First-principles data

Within r²SCAN, the Br_i defect in CoAl (No. 221) (most stable site, Br next to 4 Co and 2 Al) (remark: run without spin, though r2SCAN would give the crystal moments) is found to have a shortest Br-Co interatomic distance of 2.09 Å, a shortest Br-Al interatomic distance of 2.15 Å and a distance between the Br atom and the closest Al site of the perfect lattice of 1.51 Å.